rhombohedral Be2 Se4 Sn3 Te1 in R3m (on the lattice of Cd3Be2Se4Te) was studied in HISS, where its theoretical E_gap equals 0.00 eV. Within PBEsol, tetragonal Cu5 Ni4 in I4/mmm is found to have a net spin moment of 0.06 μB per atom. Within PBEsol, monoclinic As1 Cu3 S3 Se1 in Cm (-2.25% biaxial strain in the (010) plane, other dimensions held) is found to have an electronic density of states near the Fermi level (within about 0.2 eV) of 0.169 states/eV per atom, a strain energy of 11.97 meV atom⁻¹ and a mean in-plane normal stress in the tension-positive convention of -4.673 GPa. CTe2 in P42/mnm was studied in HSE06+D3, where its density ρ equals 3.666 g/cc, its average nearest-neighbor distance equals 1.896 Å, its a equals 7.080 Å, its lattice parameter c equals 4.830 Å and its average distance from the Te site to its first coordination shell equals 1.896 Å. Within PBEsol, HfZrO4 in I41/a is found to have an atomic volume of 10.9 Å3/atom. Ga4Al3N2As5 in Imm2 was studied in r2SCAN (remark: doubtful: the gap is so narrow that the bands may be inverted), where its hole effective mass (harmonic mean over directions) equals 0.130 mₑ. Within HSE06, cubic As1 Cs2 F6 Rb1 in Fm-3m (-1.2% biaxial strain in the (110) plane) is found to have a density ρ of 4.237 g/cc, an average nearest-neighbor distance of 2.364 Å, a shortest Rb–neighbor distance in the first coordination shell of 2.650 Å, a d_max from Rb to its first coordination shell of 2.694 Å and a strain perpendicular to the (110) plane of 1.202 %. rhombohedral Ag1 Ba1 Ga1 Mg1 in R3m (at 3 GPa) was studied in r2SCAN, where its atomic volume equals 26.4 Å3/atom. Within PBEsol, rhombohedral Al1 As1 Ga6 Sb6 in R3m (at 2 GPa) is found to have an electronic density of states near the Fermi level (within about 0.4 eV) of 0.053 states/eV per atom. Within HSE06+D3, trigonal Al4 Ga4 S1 Se7 in P3m1 (at 3 GPa) is found to have a relative change in volume ΔV/V0 of -8.934 %. K2CaHfSe4 in P2/m was studied in PET-MAD-S 1.6 (machine-learned potential), where its ΔHf equals -1.76 eV atom⁻¹. trigonal ordered Sn0.4375Ge0.4375Si0.125 in P3m1 (-1% biaxial strain in the (10-10) plane) was studied in r2SCAN, where its lattice parameter c equals 27.73 Å, its density ρ equals 5.327 g/cc, its average nearest-neighbor distance equals 2.536 Å, its shortest Si–neighbor distance in the first coordination shell equals 2.380 Å, its d_max from Si to its first coordination shell equals 2.606 Å and its strain perpendicular to the (10-10) plane equals 0.568 %. orthorhombic ordered TiCl1.5Br1.5 in Amm2 (+3% biaxial strain in the (010) plane) was studied in BEEF-vdW, where its strong-absorption onset (α = 10 μm⁻¹) equals 1.118 eV, its optical reflectance for 589 nm light equals 13.16 %, its optical constant n at 589 nm equals 2.105, its extinction coefficient at 589 nm equals 0.236, its optical constant n at 193 nm equals 1.497 and its extinction coefficient at 193 nm equals 0.924. rhombohedral Co1 Mg1 Ni3 O8 in R-3m was studied in HSE06, where its electronic density of states near the Fermi level (within about 0.4 eV) equals 0.358 states/eV per atom. Ba2CaSe2F2 in P-4m2 was studied in MS0, where its electron effective mass m* equals 0.88 mₑ. bcc Fe in Im-3m (+2% biaxial strain in the (110) plane) was studied in PBEsol (remark: doubtful), where its strain energy equals 9.863 meV atom⁻¹.